DFT results

SrTiO₃ (space group P4/mbm), +1.6% isotropic strain within the (110) plane by rigid-ion Morse (force field) -> energy relative to the unstrained cell 4.676 meV/atom, mean in-plane stress, positive in tension 3.797 GPa
cubic elpasolite Rb₂KVF₆, -2.4% axial strain in the [111] direction by PET-OMat-S (machine-learned potential) -> energy relative to the unstrained cell 0.958 meV/atom, uniaxial stress, positive in tension -0.687 GPa
Hf₃VCN₃ (space group Amm2), applied [010]–[001] shear of +3% by LDA (remark: doubtful) -> energy relative to the unstrained cell 4.624 meV/atom, shear stress 4.611 GPa
WMoSe4 (space group P-3m1), +1.5% biaxial strain in the (0001) plane by rev-vdW-DF2 -> energy relative to the unstrained cell 5.891 meV/atom, mean in-plane stress, positive in tension 3.097 GPa
Ba₂ZrSnO₆ (space group P4/mmm), +3% isotropic strain within the (100) plane by GGA-PBEsol -> energy relative to the unstrained cell 24.27 meV/atom, mean in-plane stress, positive in tension 8.676 GPa
BaSrHfSnO₆ (space group Pmmm), +0.8% axial strain in the [010] direction by r2SCAN+SOC -> energy relative to the unstrained cell 0.699 meV/atom, uniaxial stress, positive in tension 2.008 GPa
rhombohedral BaTiO₃ (space group R3m), +3% isotropic strain within the (0001) plane by PET-OMAD-S (machine-learned potential) -> energy relative to the unstrained cell 20.09 meV/atom, mean in-plane stress, positive in tension 7.796 GPa
BaCaTi2O6 (space group P4/mmm), +2.4% biaxial strain in the (110) plane, other dimensions held by rigid-ion Morse (force field) -> energy relative to the unstrained cell 16.50 meV/atom, mean in-plane stress, positive in tension 8.586 GPa